{"formula": "Ni2Pd4In", "sg": "Cmmm", "case": "(010) surface", "xc": "PBEsol", "surface energy [J/m2]": 1.54}
{"formula": "HfMnAs (hafnium manganese arsenide)", "sg": "Pnma", "case": "(210) surface", "xc": "r2SCAN", "surface energy [J/m2]": 1.38}
{"formula": "intermetallic MgZrIrAl (111)", "sg": "F4̄3m", "xc": "r2SCAN", "remark": "may be polar", "surface energy [J/m2]": 1.85}
{"formula": "GeNa₂S₃ (100)", "sg": "Cmc2₁", "xc": "r2SCAN", "surface energy [J/m2]": 0.22}
{"formula": "spinel MnFe2O4", "sg": "Fd-3m", "case": "(100) surface", "xc": "r2SCAN+U", "remark": "may be polar", "surface energy [J/m2]": 1.49}
{"formula": "CaN₁₂NaNi₂Ti₈ (100)", "sg": "C2/m", "xc": "r2SCAN", "surface energy [J/m2]": 1.11}
{"formula": "intermetallic Sc₂CrCo₃ (112̄2)", "sg": "P6₃/mmc", "xc": "r2SCAN+rVV10", "surface energy [J/m2]": 2.18}
{"formula": "Mn₃FeB₂ (manganese iron boride)", "sg": "Fmm2", "case": "(011) surface", "xc": "r2SCAN", "surface energy [J/m2]": 2.36}
{"formula": "Hf3VPd4Sn4", "sg": "P-43m", "case": "(100) surface", "xc": "r2SCAN", "surface energy [J/m2]": 1.61}
{"formula": "B20 FeSi (210)", "xc": "r2SCAN", "surface energy [J/m2]": 2.30}
{"formula": "Co₉B (cobalt boride)", "sg": "Cmcm", "case": "(010) surface", "xc": "r2SCAN", "surface energy [J/m2]": 2.21}
{"formula": "Mn2Fe2Co", "sg": "R3m", "case": "(11-23) surface", "xc": "r2SCAN", "surface energy [J/m2]": 2.21}